DFT results

compound & space group & case & method & remark & result \\
\hline
Ba4 Br6 O1 & P63mc & Cs_Ba center (10-fold site), 1 of 16 replaced & r2SCAN+rVV10 & - & total magnetic moment per cell 1 μ_B; maximum spin magnetic moment on a single atom 0.896 μ_B \\
Bi1 La1 O2 Te1 & I4mm & Pb_Bi center, 1 of 5 replaced & r2SCAN & doubtful: the moment doesn't fit the electron count, so bands are partly filled on this k-mesh & total magnetic moment per cell 0.752 μ_B; maximum spin magnetic moment on a single atom 0.133 μ_B \\
B2O3-II & - & P_O center (3-fold site), 1 of 18 replaced & PBEsol & doubtful: the cell isn't fully relaxed & total magnetic moment per cell 1 μ_B; maximum spin magnetic moment on a single atom 0.300 μ_B \\
M'-YTaO4 & - & Sn_Ta center, 1 of 4 replaced & GAM & - & total magnetic moment per cell 1 μ_B; maximum spin magnetic moment on a single atom 0.246 μ_B \\
Ba3 Po1 Se2 & P-3m1 & H_i^× center, 24-atom host supercell & optB88-vdW & doubtful: the moment doesn't fit the electron count, so bands are partly filled on this k-mesh & total magnetic moment per cell 0.782 μ_B; maximum spin magnetic moment on a single atom 0.124 μ_B \\
Al3 Ga5 S4 Se4 & P3m1 & P_S center (site 1 of 4), 1 of 12 replaced & r2SCAN+D3(BJ) & doubtful & total magnetic moment per cell 0.125 μ_B; maximum spin magnetic moment on a single atom 0.033 μ_B \\
chalcopyrite CdSnAs2 & - & In_Sn center, 1 of 8 replaced & LDA & doubtful & total magnetic moment per cell 0.179 μ_B; maximum spin magnetic moment on a single atom 0.023 μ_B \\
Mg4 O7 Zn3 & Imm2 & N_O center (site 4 of 7), 2.86% N doping & LDA & - & total magnetic moment per cell 1 μ_B; maximum spin magnetic moment on a single atom 0.355 μ_B \\
wolframite-type ScNbO4 & P2/c & Re substituting for Nb, 12.5% Re & r2SCAN & - & total magnetic moment per cell 2 μ_B; maximum spin magnetic moment on a single atom 1.024 μ_B \\
RbYO2 & R-3m & Ca substituting for Y, 1 in 7 & r2SCAN & - & total magnetic moment per cell 0.993 μ_B; maximum spin magnetic moment on a single atom 0.067 μ_B \\
γ-WO3 & - & Ti_W center (site 2 of 2), 1 of 8 replaced & PBEsol+U & - & total magnetic moment per cell 0.000 μ_B; maximum spin magnetic moment on a single atom 0.000 μ_B \\
Co3 Pd1 & P4/mmm & B_i^× center, 32-atom host supercell & r2SCAN+rVV10 & doubtful & total magnetic moment per cell 47.1 μ_B \\
GdVO4 & I41/amd & Lu substituting for Gd, 1 in 6 & PBEsol & - & total magnetic moment per cell 35 μ_B; maximum spin magnetic moment on a single atom 6.874 μ_B \\
Ca2 Ge1 Sn1 Te4 & P2/m & Sb_Sn center, 1 of 4 replaced & r2SCAN+rVV10 & - & total magnetic moment per cell 1 μ_B; maximum spin magnetic moment on a single atom 0.414 μ_B \\
Bi3 In1 Se6 & Cm & Hf_Bi center (site 1 of 3), 1 of 9 replaced & r2SCAN+D3(BJ)-ATM & doubtful & total magnetic moment per cell 0.996 μ_B \\
Ba1 La2 Te4 & Cmcm & Bi_Te center (next to 2 Ba and 2 La), 1 of 16 replaced & PBEsol & - & total magnetic moment per cell 1 μ_B; maximum spin magnetic moment on a single atom 0.395 μ_B \\
Hf1 O9 Sr3 V2 & P-3m1 & Bi_V center, 1 of 4 replaced & HSE06 & - & total magnetic moment per cell 2 μ_B; maximum spin magnetic moment on a single atom 1.050 μ_B \\
B2 Co2 O5 & P-1 & F_O center (site 5 of 5), 1 of 20 replaced & r2SCAN & doubtful: the cell isn't fully relaxed & total magnetic moment per cell 23 μ_B; maximum spin magnetic moment on a single atom 2.632 μ_B \\
K3 O14 V5 & P31m & Sn_V center (4-fold site), 1 of 10 replaced & TASK & - & total magnetic moment per cell 1 μ_B; maximum spin magnetic moment on a single atom 0.186 μ_B \\
KCrC4H4O10 & C2/m & Cr_i^× center, 40-atom host supercell & r2SCAN & - & total magnetic moment per cell 8 μ_B; maximum spin magnetic moment on a single atom 3.468 μ_B \\
orthorhombic LuMnO3 & - & Pb_Mn center, 12.5% Pb doping & PBEsol & - & total magnetic moment per cell 27 μ_B; maximum spin magnetic moment on a single atom 3.338 μ_B \\
Cl1 Cr1 S1 & Pmmn & Cu_i^× center, 24-atom host supercell & MS-B86bl & - & total magnetic moment per cell 25 μ_B; maximum spin magnetic moment on a single atom 3.133 μ_B \\
LaScBi2O6 & R3 & N substituting for O (site 2 of 2), 1 in 24 & PBEsol & - & total magnetic moment per cell 1 μ_B; maximum spin magnetic moment on a single atom 0.387 μ_B \\
Lu2 O2 Se1 & P63/mmc & Lu_i^× center, 30-atom host supercell & r2SCAN+D3(BJ) & - & total magnetic moment per cell 1 μ_B; maximum spin magnetic moment on a single atom 0.024 μ_B \\